formula & symmetry & system & theory & remark & result \\
\hline
orthorhombic PtSi & Pnma & - & revPBE & - & electronic density of states near the Fermi level (within about 0.2 eV) 0.223 states/eV per atom \\
TaW$_2$Si$_6$ & C2/m & (100) facet, 15.8-Å-thick slab & r2SCAN+SOC & - & electronic density of states near the Fermi level (within about 0.2 eV) 0.380 states/eV per atom \\
Zr2BC & R-3m & (10-10) surface, 4.8 Å film & WC & - & electronic density of states near the Fermi level (within about 0.2 eV) 0.675 states/eV per atom \\
PdNiGaAs & Pmn2$_1$ & - & r2SCAN meta-GGA & - & electronic density of states near the Fermi level (within about 0.2 eV) 0.298 states/eV per atom \\
NbVCO & R3m & (11$\bar{2}$0) facet, 9.1-Å-thick slab & DFT (PBEsol) & - & electronic density of states near the Fermi level (within about 0.2 eV) 0.625 states/eV per atom \\
VPtNi & Imm2 & - & DFT (PBE) & - & electronic density of states near the Fermi level (within about 0.2 eV) 0.837 states/eV per atom; average band velocity magnitude at E$_F$ 3.471 10⁵ m/s \\
TiNbO$_4$ & Imm2 & (100) facet, 5.9-Å-thick slab & DFT (PBEsol) & doubtful: the average over energy may be far from the value at the Fermi level itself, and can even change the other way & electronic density of states near the Fermi level (within about 0.2 eV) 0.573 states/eV per atom \\
ordered W$_{0.2}$Mo$_{0.8}$ & Fmmm & (010) facet, 8.9-Å-thick slab & DFT (PBE) & - & electronic density of states near the Fermi level (within about 0.2 eV) 0.904 states/eV per atom \\
Ga$_3$AsSb$_2$ & P3m1 & - & PBE+D3 & doubtful & electronic density of states near the Fermi level (within about 0.2 eV) 0.031 states/eV per atom \\
ordered W$_{0.5}$Mo$_{0.5}$ & Cmmm & - & DFT (PBEsol) & - & electronic density of states near the Fermi level (within about 0.2 eV) 0.543 states/eV per atom \\
TiTaSi2 & P-6m2 & (010) surface, 4.4 Å film & vdW-DF-cx & - & electronic density of states near the Fermi level (within about 0.2 eV) 0.924 states/eV per atom \\
VPBr & P6$_3$mc & two-dimensional (2D) nanosheet, thickness 1 layer & r2SCAN+rVV10 & - & electronic density of states near the Fermi level (within about 0.2 eV) 0.563 states/eV per atom; spin polarization around the Fermi energy -43.24 %; largest atomic spin magnetic moment 0.499 μ_B \\
AlCu & Pmmn & (001) facet, 20.7-Å-thick slab & DFT (PBE) & - & electronic density of states near the Fermi level (within about 0.2 eV) 0.321 states/eV per atom \\
TaWN$_2$ & Imm2 & (100) facet, 8.7-Å-thick slab & optB88-vdW & - & electronic density of states near the Fermi level (within about 0.2 eV) 0.342 states/eV per atom \\
TiGeSi & C2/c & (001) facet, 4.4-Å-thick slab & DFT (PBE) & - & electronic density of states near the Fermi level (within about 0.2 eV) 0.756 states/eV per atom \\
CaN$_2$ & I4/mmm & (100) facet, 7.1-Å-thick slab & r2SCAN meta-GGA & - & electronic density of states near the Fermi level (within about 0.2 eV) 0.473 states/eV per atom \\